crystal	symmetry	system	theory	remark	result
Ce1 Ga6 Ni1 (100)	P4/mmm, No. 123	4 Ga termination above CeNiGa2	r2SCAN	-	work function 4.70 eV
monoclinic hafnium oxide	-	Mg at the Hf position complexed with Si at the Hf position	HSE06	some electrons of Mg_Hf–Si_Hf(-4) may be the host's own; Mg_Hf–Si_Hf(-4) may not be converged; some electrons of Si_Hf(-2) may be the host's own	binding energy (positive if they attract) (Fermi level at the conduction band's bottom) -0.33 eV
BaB2Se4	Cccm	interstitial H	r²SCAN+rVV10 with HSE06 band edges	-	transition level above valence band (+1/0) 1.08 eV; transition level below conduction band (+1/0) 1.46 eV; transition level above valence band (0/-1) 1.17 eV; transition level below conduction band (0/-1) 1.37 eV
chalcopyrite magnesium silicon phosphide	-	P vacancy, growth conditions giving the lowest defect formation energy	r²SCAN with HSE06 band edges	-	formation energy with Fermi level at valence band top (charge +3) 0.99 eV; formation energy with Fermi level at valence band top (charge +2) 1.28 eV; formation energy with Fermi level at valence band top (charge +1) 1.62 eV; formation energy with Fermi level at valence band top (charge 0) 2.75 eV; formation energy with Fermi level at valence band top (charge -1) 4.30 eV; formation energy with Fermi level at valence band top (charge -2) 7.13 eV
CsN3O4	Pca21	(110) surface, ending in Cs over O and Cs, from the bulk band edges	HSE06	-	ionization energy 7.08 eV
Ga1 In1 O6 Zn3	R3m, No. 160	Zn vacancy, 3a position with (x, y, z) = (0, 0, 0.12)	HSE06	further charges may be stable	transition level above valence band (+3/+1) 0.54 eV; transition level below conduction band (+3/+1) 2.26 eV; transition level above valence band (+1/-1) 0.97 eV; transition level below conduction band (+1/-1) 1.83 eV; transition level above valence band (-1/-2) 1.31 eV; transition level below conduction band (-1/-2) 1.48 eV
Ti0.487Zr0.513S2	P-3m1, No. 164	random-alloy phase	r²SCAN+rVV10	-	volume 21.1 Å³/atom
In1 P1 S4	I-4, No. 82	Mg at the In position, growth conditions giving the lowest defect formation energy	r²SCAN with HSE06 band edges	-	formation energy with Fermi level at valence band top (charge +3) 1.35 eV; formation energy with Fermi level at valence band top (charge +1) 1.11 eV; formation energy with Fermi level at valence band top (charge 0) 1.34 eV; formation energy with Fermi level at valence band top (charge -1) 2.07 eV